r2SCAN run on amorphous 3:2:1 indium-gallium-zinc oxide, O atom (bonded to 1 In, 2 Ga and 1 Zn; 2.90 Å from the defect) at an O vacancy (charge +2; the missing O was bonded to 2 In, 1 Ga and 1 Zn; nearest metals Zn at 2.5 Å, In at 2.8 Å, Ga at 2.8 Å, In at 3.3 Å and In at 3.5 Å) (remark: not checked against measurements; a learned potential made the glass; includes a lasting rearrangement of the glass; without the cell's charged background, about 0.2 eV higher per unit of positive charge; with the core hole its sign may differ) finished: initial-state O 1s core-level shift (CLS) from the mean O binding energy in the defect-free film = 1.22 eV, initial-state O 1s core-level binding energy shift relative to the same atom in the defect-free structure = 0.10 eV
r2SCAN run on amorphous 1:3:6 indium-gallium-zinc oxide, O atom (bonded to 2 In, 1 Ga and 1 Zn; 3.75 Å from the defect) at interstitial H (charge +1; as a hydroxyl; nearest metals Ga at 2.4 Å, In at 2.6 Å, In at 2.6 Å, Zn at 2.7 Å and Zn at 2.9 Å) (remark: not checked against measurements; a learned potential made the glass; without the cell's charged background, about 0.2 eV higher per unit of positive charge; with the core hole its sign may differ) finished: initial-state O 1s core-level shift (CLS) from the mean O binding energy in the defect-free film = 0.12 eV, initial-state O 1s core-level binding energy shift relative to the same atom in the defect-free structure = 0.07 eV
r2SCAN run on non-crystalline In2O3, O atom (neighbours In at 2.11 Å (which has 5 O), In at 2.15 Å (5 O), In at 2.27 Å (6 O), In at 2.36 Å (6 O)), non-defective cell, melt-quench realization 1 (remark: not checked against measurements; a learned potential made the glass) finished: initial-state O 1s core-level shift (CLS) from the mean O binding energy in the defect-free film = 0.12 eV
r2SCAN run on amorphous 10:1:1 indium-gallium-zinc oxide, O atom (bonded to 4 In; 3.11 Å from the defect) at an O vacancy (charge 0; the missing O was bonded to 4 In; nearest metals In at 1.7 Å, In at 2.3 Å, In at 2.6 Å, In at 2.7 Å and Ga at 3.4 Å) (remark: not checked against measurements; a learned potential made the glass; it may ionize in a larger cell; with the core hole its sign may differ) finished: initial-state O 1s core-level shift (CLS) from the mean O binding energy in the defect-free film = 0.18 eV, initial-state O 1s core-level binding energy shift relative to the same atom in the defect-free structure = -0.03 eV
r2SCAN run on a-InGaZnO4 (cooling rate 3 K/ps), O atom (bonded to 2 In, 1 Ga and 1 Zn; to 2 In and 1 Ga without the defect; 2.52 Å from the defect) at interstitial H (charge -1; as a hydroxyl; nearest metals Zn at 2.5 Å, Ga at 2.7 Å, Ga at 2.8 Å, Zn at 2.8 Å and In at 2.9 Å) (remark: not checked against measurements; a learned potential made the glass; metals trap two of the electrons, and in HSE06 such forms are almost never as stable as charge +1; without the cell's charged background, about 0.2 eV higher per unit of positive charge; with the core hole its sign may differ) finished: initial-state O 1s core-level shift (CLS) from the mean O binding energy in the defect-free film = -0.53 eV, initial-state O 1s core-level binding energy shift relative to the same atom in the defect-free structure = -0.07 eV
r2SCAN run on non-crystalline Ga2O3, O atom (bonded to 3 Ga; 2.97 Å from the defect) at interstitial H (charge -1; as a hydroxyl; nearest metals Ga at 2.4 Å, Ga at 2.4 Å, Ga at 2.8 Å, Ga at 3.0 Å and Ga at 3.3 Å) (remark: not checked against measurements; a learned potential made the glass; metals trap two of the electrons, and in HSE06 such forms are almost never as stable as charge +1; includes a lasting rearrangement of the glass; without the cell's charged background, about 0.2 eV higher per unit of positive charge; with the core hole its sign may differ) finished: initial-state O 1s core-level shift (CLS) from the mean O binding energy in the defect-free film = -0.40 eV, initial-state O 1s core-level binding energy shift relative to the same atom in the defect-free structure = -0.42 eV
r2SCAN run on amorphous 2:1:1 indium-gallium-zinc oxide, O atom (of a hydroxyl; neighbours Ga at 1.87 Å (which has 4 O), In at 2.15 Å (4 O); H at 1.007 Å; 1.01 Å from the defect) at an O vacancy holding two H (charge +2; as one H on metal and a hydroxyl; the missing O was bonded to 1 In, 1 Ga and 2 Zn; nearest metals In at 1.8 Å, Zn at 2.0 Å, Zn at 2.2 Å, Ga at 2.4 Å and Zn at 3.6 Å) (remark: not checked against measurements; a learned potential made the glass; without the cell's charged background, about 0.2 eV higher per unit of positive charge; with the core hole its sign may differ) finished: initial-state O 1s core-level shift (CLS) from the mean O binding energy in the defect-free film = 1.31 eV, initial-state O 1s core-level binding energy shift relative to the same atom in the defect-free structure = 1.22 eV
r2SCAN run on amorphous In-Ga-Zn oxide (In:Ga:Zn = 1:1:2), O atom (bonded to 1 In, 1 Ga and 1 Zn; 3.93 Å from the defect) at interstitial H (charge -1; as a hydroxyl; nearest metals Zn at 2.6 Å, Zn at 2.6 Å, Ga at 2.6 Å, Ga at 2.6 Å and In at 2.9 Å) (remark: not checked against measurements; a learned potential made the glass; metals trap two of the electrons, and in HSE06 such forms are almost never as stable as charge +1; includes a lasting rearrangement of the glass; without the cell's charged background, about 0.2 eV higher per unit of positive charge; with the core hole its sign may differ) finished: initial-state O 1s core-level shift (CLS) from the mean O binding energy in the defect-free film = -0.29 eV, initial-state O 1s core-level binding energy shift relative to the same atom in the defect-free structure = -0.09 eV
r2SCAN run on amorphous 1:2:1 indium-gallium-zinc oxide, O atom (bonded to 2 In and 2 Ga; 3.93 Å from the defect) at an O vacancy (charge 0; the missing O was bonded to 1 In, 2 Ga and 1 Zn; nearest metals Ga at 1.6 Å, In at 1.7 Å, Ga at 2.5 Å, Zn at 2.6 Å and In at 3.8 Å) (remark: not checked against measurements; a learned potential made the glass; with the core hole its sign may differ) finished: initial-state O 1s core-level shift (CLS) from the mean O binding energy in the defect-free film = -0.09 eV, initial-state O 1s core-level binding energy shift relative to the same atom in the defect-free structure = -0.04 eV
r2SCAN run on indium gallium oxide (amorphous, 1 In per 5 Ga), O atom (bonded to 2 In and 1 Ga; 3.06 Å from the defect) at interstitial H (charge -1; as a hydroxyl; nearest metals Ga at 2.5 Å, In at 2.5 Å, Ga at 2.5 Å, Ga at 2.8 Å and In at 2.9 Å) (remark: not checked against measurements; a learned potential made the glass; metals trap two of the electrons, and in HSE06 such forms are almost never as stable as charge +1; without the cell's charged background, about 0.2 eV higher per unit of positive charge; with the core hole its sign may differ) finished: initial-state O 1s core-level shift (CLS) from the mean O binding energy in the defect-free film = -0.21 eV, initial-state O 1s core-level binding energy shift relative to the same atom in the defect-free structure = -0.04 eV
r2SCAN run on amorphous 3:1:1 indium-gallium-zinc oxide, O atom (bonded to 3 In; to 4 In without the defect; 2.84 Å from the defect) at an O vacancy holding one H (charge +1; as H on metal; the missing O was bonded to 1 In and 3 Zn; nearest metals Zn at 2.0 Å, Zn at 2.1 Å, Zn at 2.4 Å, In at 2.5 Å and In at 3.0 Å) (remark: not checked against measurements; a learned potential made the glass; without the cell's charged background, about 0.2 eV higher per unit of positive charge; with the core hole its sign may differ) finished: initial-state O 1s core-level shift (CLS) from the mean O binding energy in the defect-free film = -0.06 eV, initial-state O 1s core-level binding energy shift relative to the same atom in the defect-free structure = -0.24 eV
r2SCAN run on amorphous 1:3:2 indium-gallium-zinc oxide, O atom (bonded to 2 Ga and 1 Zn; 3.00 Å from the defect) at an O vacancy holding one H (charge +1; as H on metal; the missing O was bonded to 3 Ga; nearest metals Ga at 1.7 Å, Ga at 1.9 Å, Ga at 2.0 Å, Zn at 3.5 Å and Zn at 3.5 Å) (remark: not checked against measurements; a learned potential made the glass; without the cell's charged background, about 0.2 eV higher per unit of positive charge; with the core hole its sign may differ) finished: initial-state O 1s core-level shift (CLS) from the mean O binding energy in the defect-free film = 0.42 eV, initial-state O 1s core-level binding energy shift relative to the same atom in the defect-free structure = 0.23 eV